| Compound | Symmetry | System | Theory | Remark | Result |
|---|---|---|---|---|---|
| Sn2Cu5Te7 | C2 | -1% uniaxial strain along [001] | PBEsol | - | average volume per atom 27 A^3/atom |
| MnCoPt2 | Pmmm | -3.6% uniaxial strain along [100], other dimensions held | PBEsol | - | net spin moment 0.0 μB/atom |
| GaAlN2 | P3m1 | +2% uniaxial strain along [1-100], other dimensions held | PBE | - | mean distance to the closest neighbouring atom 1.934 angstrom; minimum distance from Al to its nearest neighbors 1.915 angstrom; longest Al bond length in the first coordination shell 1.945 angstrom |
| NbAs2 | I4/mmm | - | SevenNet-l3i5 (machine-learned potential) | doubtful: it relaxed to a cell whose proportions differ from the given one's by over 8% | frequency of the lowest Γ-point optical mode (negative values denote imaginary frequencies) 105.0 cm-1 |
| PtInAl | F-43m | +3.6% biaxial strain in the (001) plane, other dimensions held | PET-OMat-S (machine-learned potential) | - | frequency of the lowest Γ-point optical mode (negative values denote imaginary frequencies) 127.8 cm-1 |
| BN | - | isolated sheet, +1% biaxial strain in its plane | r2SCAN | - | E_vac − E_VBM 6.1 eV |
| Sr2Hg2CTe | P-6 | at 0.5 GPa | PBE | - | electronic density of states near the Fermi level (within about 0.4 eV) 0.289 states/eV per atom |
| Rb2PtC2 | P-3m1 | on the lattice of K2PtC2 | TPSS | doubtful | directionally averaged hole effective mass (harmonic mean) 0.365 m₀ |